Computed values

r2SCAN+rVV10 predicts that the etch step (*O)2(*S)SiF + HF(g) + HF(g) → (*O)2SiF2 + *SH + HF(g) (HF breaking the Si-S back bond, with a second HF as the proton's relay; S in place of one of the site's O neighbours) on hydroxylated (101) face of α-cristobalite (SiO$_{2}$) bearing 4.9 Q³ silanols per nm² (1.63 nm² slab model) has a HOMO level of the slab before the etch step (E$_{vac}$ = 0) of -7.26 eV, a position of the slab's lowest empty level prior to reaction, with the vacuum level set to zero of -1.59 eV and a change in outward dipole moment per cell from the initial surface to the transition state of 0.08 e Å.